gaseous Rh(C5Me5), name: (pentamethylcyclopentadienyl)rhodium by ωB97M-V//ωB97X-D3(BJ) => Rh 5s contribution to the orbital occupied by the extra electron at the optimized anion geometry 85 %, contribution from outside the free atoms' occupied shells to the extra electron's orbital in the optimised anion 10 %, rms radius of the added electron's orbital at the anion equilibrium geometry 2.6 angstrom
gaseous RhCp, name: (cyclopentadienyl)rhodium by ωB97M-V//ωB97X-D3(BJ) => Rh 5s contribution to the orbital occupied by the extra electron at the optimized anion geometry 84 %, contribution from outside the free atoms' occupied shells to the extra electron's orbital in the optimised anion 12 %, rms radius of the added electron's orbital at the anion equilibrium geometry 2.5 angstrom